Simulation summary

r2SCAN+rVV10 predicts that a polar Pca2_1 Hf0.5Zr0.5O2(111) slab between the (0001) faces of two ruthenium electrodes shorted together (6 cation planes thick, ordered alloy, hcp Ru strained to fit the film, abrupt single-domain model, polarization counted from cubic fluorite, with 1 O removed for each outermost cation at its top interface, polarized toward the top interface) (remark: the same calculation in HSE06 missed its lab check) has an electron barrier height for polarization directed away from the interface of 1.72 eV, an n-type SBH (polarization into the interface) of 1.43 eV, a φ_Bp at the interface where P points from the electrode into the film of 2.85 eV and a p-type Schottky barrier with polarisation pointing towards the interface of 3.15 eV.

TASK on r2SCAN+rVV10 geometries gives a shorted metal-ferroelectric-metal structure of Pca2_1 ZrO2(111) with Mo-terminated MoN(0001) as top and bottom electrodes (monodomain ferroelectric 6 cation layers thick, NiAs-phase MoN strained to be commensurate with it, sharp interfaces, zero of polarization at cubic fluorite) (remark: the same calculation in HSE06 missed its lab check; the film became distorted at an interface) an electron barrier height for polarization directed away from the interface of 1.56 eV, an n-type SBH (polarization into the interface) of 1.31 eV, a φ_Bp at the interface where P points from the electrode into the film of 3.54 eV and a p-type Schottky barrier with polarisation pointing towards the interface of 3.79 eV.

LDA on r2SCAN+rVV10 geometries gives the short-circuited CoSi2/o-Hf0.5Zr0.5O2/CoSi2 heterostructure (polar Pca2_1 phase, Si-terminated electrodes, all layers (001)-oriented) (abrupt-interface monodomain model, ordered alloy, film thickness of 12 cation sheets, CoSi2 in the fluorite structure epitaxially strained to the film, P vs. cubic fluorite) (remark: the same calculation in HSE06 missed its lab check; the electrode is strained by up to 5.1%) an electron barrier height for polarization directed away from the interface of 1.22 eV, an n-type SBH (polarization into the interface) of 1.22 eV, a φ_Bp at the interface where P points from the electrode into the film of 2.75 eV and a p-type Schottky barrier with polarisation pointing towards the interface of 2.75 eV.

RPBE on r2SCAN+rVV10 geometries gives the short-circuited Pt/BaTiO3/Pt heterostructure (tetragonal P4mm film, all layers (001)-oriented) (ferroelectric thickness 16 cation layers, lower face TiO2, upper face BaO, fcc platinum contacts strained to match it, ideally abrupt interfaces, one domain, P toward the top contact after switching on its own from the opposite direction) (remark: the same calculation in HSE06 missed its lab check) an electron barrier height for polarization directed away from the interface of 0.33 eV, an n-type SBH (polarization into the interface) of 0.90 eV, a φ_Bp at the interface where P points from the electrode into the film of 1.60 eV and a p-type Schottky barrier with polarisation pointing towards the interface of 1.02 eV.

TASK on r2SCAN+rVV10 geometries gives a shorted capacitor of polar (Pca21) Hf0.5Zr0.5O2 (001) between N-ended MoN(0001) electrodes (8 cation planes thick, ordered alloy, NiAs-type MoN strained to fit the film, abrupt single-domain model, polarization counted from cubic fluorite) (remark: the same calculation in HSE06 missed its lab check; the electrode is strained by up to 8.1%; an electrode reconstructed) an electron barrier height for polarization directed away from the interface of 3.06 eV, an n-type SBH (polarization into the interface) of 3.49 eV, a φ_Bp at the interface where P points from the electrode into the film of 2.30 eV and a p-type Schottky barrier with polarisation pointing towards the interface of 1.87 eV.

PBEsol with a finer k-mesh on r2SCAN+rVV10 geometries gives a shorted capacitor of polar (Pca21) ZrO2 (001) between Si-ended CoSi2(001) electrodes (8 cation planes thick, fluorite-type CoSi2 strained to fit the film, abrupt single-domain model, polarization counted from cubic fluorite) (remark: the same calculation in HSE06 missed its lab check) an electron barrier height for polarization directed away from the interface of 1.14 eV, an n-type SBH (polarization into the interface) of 1.13 eV, a φ_Bp at the interface where P points from the electrode into the film of 2.67 eV and a p-type Schottky barrier with polarisation pointing towards the interface of 2.68 eV.

PBEsol on r2SCAN+rVV10 geometries gives a short-circuited capacitor of tetragonal P4mm BaTiO3(001) with Ir-terminated IrAl(001) electrodes (17 cation planes with BaO outermost, IrAl (structure type CsCl) strained to the film's in-plane cell, sharp-interface monodomain model) (remark: the same calculation in HSE06 missed its lab check; the electrode is strained by up to 6.2%; carriers spilled into the film in r2SCAN+rVV10, so barriers and fields reflect a pinned band edge, not the interface) an electron barrier height for polarization directed away from the interface of -0.32 eV, an n-type SBH (polarization into the interface) of 0.54 eV, a φ_Bp at the interface where P points from the electrode into the film of 2.16 eV and a p-type Schottky barrier with polarisation pointing towards the interface of 1.31 eV.

PBEsol with a finer k-mesh on r2SCAN+rVV10 geometries predicts that a polar Pca2_1 Hf0.5Zr0.5O2(001) slab between the (110) faces of two molybdenum electrodes shorted together (8 cation planes thick, ordered alloy, bcc Mo strained to fit the film, abrupt single-domain model, polarization counted from cubic fluorite, with 1/2 O removed and 1/2 F added for each outermost cation at its top interface, polarized away from the top interface) (remark: the same calculation in HSE06 missed its lab check) has an electron barrier height for polarization directed away from the interface of 1.31 eV, an n-type SBH (polarization into the interface) of 1.21 eV, a φ_Bp at the interface where P points from the electrode into the film of 2.73 eV and a p-type Schottky barrier with polarisation pointing towards the interface of 2.83 eV.

r2SCAN+rVV10 predicts that a w-Al0.67Sc0.33N(0001) capacitor (Pt(111) electrodes, shorted, V = 0) (8 cation planes thick, ordered alloy with zigzag chains of the rarer cation, fcc Pt strained to fit the film, abrupt single-domain model, with 2/3 N added for each outermost cation at its top interface, polarized toward the top interface) (remark: the same calculation in HSE06 missed its lab check) has an electron barrier height for polarization directed away from the interface of 1.81 eV, an n-type SBH (polarization into the interface) of 2.22 eV, a φ_Bp at the interface where P points from the electrode into the film of 1.49 eV and a p-type Schottky barrier with polarisation pointing towards the interface of 1.08 eV.

RPBE on r2SCAN+rVV10 geometries predicts that a shorted capacitor of polar (Pca21) HfO2 (001) between Zr-ended ZrN(111) electrodes (8 cation planes thick, rock-salt ZrN strained to fit the film, abrupt single-domain model, polarization counted from cubic fluorite) (remark: the same calculation in HSE06 missed its lab check; the electrode is strained by up to 6.9%) has an electron barrier height for polarization directed away from the interface of 1.09 eV, an n-type SBH (polarization into the interface) of 0.62 eV, a φ_Bp at the interface where P points from the electrode into the film of 3.43 eV and a p-type Schottky barrier with polarisation pointing towards the interface of 3.91 eV.

TASK on r2SCAN+rVV10 geometries predicts that a shorted capacitor of wurtzite AlN (0001) between Ti-ended TiC(111) electrodes (8 cation planes thick, rock-salt TiC strained to fit the film, abrupt single-domain model) (remark: the same calculation in HSE06 missed its lab check) has an electron barrier height for polarization directed away from the interface of 2.68 eV, an n-type SBH (polarization into the interface) of 3.66 eV, a φ_Bp at the interface where P points from the electrode into the film of 3.35 eV and a p-type Schottky barrier with polarisation pointing towards the interface of 2.38 eV.

r2SCAN+rVV10 predicts that a polar Pca2_1 Hf0.5Zr0.5O2(001) slab between the (110) faces of two tungsten electrodes shorted together (up-polarized monodomain film of 8 cation planes, chemically ordered, abrupt contacts, mismatch taken up by straining the bcc W, cubic fluorite as the zero of P, top contact with a complete Al layer replacing the outermost cations and 1/2 O missing per cation replaced) (remark: the same calculation in HSE06 missed its lab check) has an electron barrier height for polarization directed away from the interface of 1.61 eV, an n-type SBH (polarization into the interface) of 1.47 eV, a φ_Bp at the interface where P points from the electrode into the film of 3.01 eV and a p-type Schottky barrier with polarisation pointing towards the interface of 3.14 eV.